With r²SCAN+rVV10 shifted to the HSE06 gap, we obtain for CsPt2S3 [R-3m] a RI (long-wavelength limit) of 2.69, a high-frequency dielectric constant of 7.22, an optical constant n at 589 nm of 3.10, a long-wavelength refractive-index anisotropy of 0.541, a birefringence Δn at 589 nm of 0.794 and a direct optical absorption onset E_onset at 1 μm⁻¹ of 2.22 eV.

With r²SCAN+rVV10 shifted to the HSE06 gap, we obtain for C9H9BrO3 [P2_1] a RI (long-wavelength limit) of 1.72, a high-frequency dielectric constant of 2.97, an optical constant n at 589 nm of 1.76, a long-wavelength refractive-index anisotropy of 0.086, a birefringence Δn at 589 nm of 0.096 and an Abbe value of 28.

With r²SCAN+rVV10 shifted to the HSE06 gap, we obtain for the cesium cerium silver sulfide CsCe2AgS5 [I4/mcm] a RI (long-wavelength limit) of 3.24, a high-frequency dielectric constant of 10.5, an optical constant n at 589 nm of 2.83, a long-wavelength refractive-index anisotropy of 0.338, a birefringence Δn at 589 nm of 0.211 and a direct optical absorption onset E_onset at 1 μm⁻¹ of 1.20 eV.

With r²SCAN shifted to the HSE06 gap, we obtain for the rubidium lithium plutonium oxide Rb2Li2PuO6 [R-3m] a RI (long-wavelength limit) of 1.95, a high-frequency dielectric constant of 3.79, an optical constant n at 589 nm of 2.05, a long-wavelength refractive-index anisotropy of 0.018, a birefringence Δn at 589 nm of 0.004 and a direct optical absorption onset E_onset at 1 μm⁻¹ of 2.56 eV.

With r²SCAN shifted to the HSE06 gap, we obtain for the cesium lithium actinium oxide CsLiAc2O4 [Cmcm] a RI (long-wavelength limit) of 1.89, a high-frequency dielectric constant of 3.56, an optical constant n at 589 nm of 1.92, a long-wavelength refractive-index anisotropy of 0.013, a birefringence Δn at 589 nm of 0.014 and an Abbe value of 37.

With r²SCAN shifted to the HSE06 gap, we obtain for the cesium thallium beryllium fluoride CsTlBeF4 [P2_1/m] a RI (long-wavelength limit) of 1.63, a high-frequency dielectric constant of 2.67, an optical constant n at 589 nm of 1.66, a long-wavelength refractive-index anisotropy of 0.032, a birefringence Δn at 589 nm of 0.041 and an Abbe value of 37.

Calculations on BaAg2NiF6 [P21/c] with r²SCAN+U shifted to the HSE06 gap yield a RI (long-wavelength limit) of 1.63, a high-frequency dielectric constant of 2.65, an optical constant n at 589 nm of 1.64, a long-wavelength refractive-index anisotropy of 0.011, a birefringence Δn at 589 nm of 0.013 and an Abbe value of 54.

Calculations on the magnesium nickel cobalt oxide Mg30NiCoO32 [P4/mmm] with r²SCAN+U shifted to the HSE06 gap yield a RI (long-wavelength limit) of 1.70, a high-frequency dielectric constant of 2.91, an optical constant n at 589 nm of 1.72, a long-wavelength refractive-index anisotropy of 0.000, a birefringence Δn at 589 nm of 0.000 and an Abbe value of 64.

Calculations on the calcium cerium nitride Ca4CeN4 [C2/m] with r²SCAN shifted to the HSE06 gap yield a RI (long-wavelength limit) of 2.65, a high-frequency dielectric constant of 7.02, an optical constant n at 589 nm of 2.85, a long-wavelength refractive-index anisotropy of 0.168, a birefringence Δn at 589 nm of 0.251 and a direct optical absorption onset E_onset at 1 μm⁻¹ of 1.52 eV.

Calculations on CsLi2P [R-3m] with r²SCAN+rVV10 shifted to the HSE06 gap yield a RI (long-wavelength limit) of 2.32, a high-frequency dielectric constant of 5.40, an optical constant n at 589 nm of 2.69, a long-wavelength refractive-index anisotropy of 0.144, a birefringence Δn at 589 nm of 0.338 and a direct optical absorption onset E_onset at 1 μm⁻¹ of 1.88 eV.

Calculations on C18H8CuF4N2O4 [P-1] with r²SCAN+rVV10 shifted to the HSE06 gap yield a RI (long-wavelength limit) of 1.77, a high-frequency dielectric constant of 3.14, an optical constant n at 589 nm of 1.81, a long-wavelength refractive-index anisotropy of 0.306, a birefringence Δn at 589 nm of 0.345 and an Abbe value of 25.

Calculations on Fr2NaYbCl6 [Fm-3m] with r²SCAN+rVV10 shifted to the HSE06 gap yield a RI (long-wavelength limit) of 1.65, a high-frequency dielectric constant of 2.71, an optical constant n at 589 nm of 1.67, an Abbe value of 42, a direct optical absorption onset E_onset at 1 μm⁻¹ of 3.73 eV and a computed energy difference ΔE (absorption onset minus band gap) of 0.06 eV.

Calculations on the lead iridium oxide Pb2Ir2O7 [Fd-3m] with r²SCAN shifted to the HSE06 gap yield a RI (long-wavelength limit) of 5.27, a high-frequency dielectric constant of 27.8, an optical constant n at 589 nm of 1.14, a direct optical absorption onset E_onset at 1 μm⁻¹ of 0.79 eV, a computed energy difference ΔE (absorption onset minus band gap) of 0.28 eV and a direct optical absorption onset E_onset at 10 μm⁻¹ of 0.86 eV.

Calculations on the potassium strontium protactinium oxide K3Sr2PaO6 [C2/m] with r²SCAN shifted to the HSE06 gap yield a RI (long-wavelength limit) of 1.76, a high-frequency dielectric constant of 3.08, an optical constant n at 589 nm of 1.78, a long-wavelength refractive-index anisotropy of 0.044, a birefringence Δn at 589 nm of 0.047 and an Abbe value of 44.

Calculations on the cesium sodium lutetium arsenide Cs2NaLuAs2 [Ibam] with r²SCAN+rVV10 shifted to the HSE06 gap yield a RI (long-wavelength limit) of 2.43, a high-frequency dielectric constant of 5.92, an optical constant n at 589 nm of 2.77, a long-wavelength refractive-index anisotropy of 0.137, a birefringence Δn at 589 nm of 0.299 and a direct optical absorption onset E_onset at 1 μm⁻¹ of 2.34 eV.

Calculations on C6H14ClEuN10O7 [P-1] with r²SCAN+rVV10 shifted to the HSE06 gap yield a RI (long-wavelength limit) of 1.69, a high-frequency dielectric constant of 2.86, an optical constant n at 589 nm of 1.99, a long-wavelength refractive-index anisotropy of 0.155, a birefringence Δn at 589 nm of 0.439 and a direct optical absorption onset E_onset at 1 μm⁻¹ of 2.19 eV.

Calculations on the copper magnesium vanadium oxide CuMg2V2O8 [P2_1/c] with r²SCAN shifted to the HSE06 gap yield a RI (long-wavelength limit) of 2.02, a high-frequency dielectric constant of 4.06, an optical constant n at 589 nm of 2.07, a long-wavelength refractive-index anisotropy of 0.135, a birefringence Δn at 589 nm of 0.151 and an Abbe value of 28.

Calculations on K2NiPd3F12 [P1] with r²SCAN+U shifted to the HSE06 gap yield a RI (long-wavelength limit) of 1.78, a high-frequency dielectric constant of 3.16, an optical constant n at 589 nm of 1.96, a long-wavelength refractive-index anisotropy of 0.358, a birefringence Δn at 589 nm of 0.660 and a direct optical absorption onset E_onset at 1 μm⁻¹ of 2.45 eV.

With r²SCAN shifted to the HSE06 gap, we obtain for the lanthanum tantalum nitride LaTaN3 [C2/m] a RI (long-wavelength limit) of 2.71, a high-frequency dielectric constant of 7.36, an optical constant n at 589 nm of 3.04, a long-wavelength refractive-index anisotropy of 0.170, a birefringence Δn at 589 nm of 0.476 and a direct optical absorption onset E_onset at 1 μm⁻¹ of 2.03 eV.

Calculations on Na3Cr2SbS6 [C2/m] with r²SCAN shifted to the HSE06 gap yield a RI (long-wavelength limit) of 2.76, a high-frequency dielectric constant of 7.63, an optical constant n at 589 nm of 2.75, a long-wavelength refractive-index anisotropy of 0.358, a birefringence Δn at 589 nm of 0.316 and a direct optical absorption onset E_onset at 1 μm⁻¹ of 1.44 eV.

Calculations on the radium uranium sulfide Ra2US6 [P4_2/nmc] with r²SCAN+rVV10 shifted to the HSE06 gap yield a RI (long-wavelength limit) of 2.32, a high-frequency dielectric constant of 5.39, an optical constant n at 589 nm of 2.50, a long-wavelength refractive-index anisotropy of 0.142, a birefringence Δn at 589 nm of 0.275 and a direct optical absorption onset E_onset at 1 μm⁻¹ of 2.39 eV.

Calculations on AgZrO(PO4) [C2/c] with r²SCAN shifted to the HSE06 gap yield a RI (long-wavelength limit) of 1.85, a high-frequency dielectric constant of 3.41, an optical constant n at 589 nm of 1.88, a long-wavelength refractive-index anisotropy of 0.128, a birefringence Δn at 589 nm of 0.141 and an Abbe value of 40.

Calculations on the silver vanadium sulfide Ag3VS4 [P-43m] with r²SCAN+rVV10 shifted to the HSE06 gap yield a RI (long-wavelength limit) of 2.44, a high-frequency dielectric constant of 5.95, an optical constant n at 589 nm of 2.93, a direct optical absorption onset E_onset at 1 μm⁻¹ of 2.14 eV, a computed energy difference ΔE (absorption onset minus band gap) of 0.38 eV and a direct optical absorption onset E_onset at 10 μm⁻¹ of 2.40 eV.

Calculations on Ca(SH)I [P63mc] with r²SCAN+rVV10 shifted to the HSE06 gap yield a RI (long-wavelength limit) of 1.90, a high-frequency dielectric constant of 3.60, an optical constant n at 589 nm of 1.95, a long-wavelength refractive-index anisotropy of 0.005, a birefringence Δn at 589 nm of 0.010 and an Abbe value of 26.